Mo3Al (Pm-3n, no. 223), freestanding [110]-oriented nanowire, 0.81 nm in diameter,, modeled as a periodic Al6Mo18 cell of 24 atoms by PBEsol on rescaled r²SCAN geometries (remark: functionals differ widely on its moments; its moments gain little, and may vanish with more k-points) → largest local magnetic moment on any atom 0.00 Bohr magnetons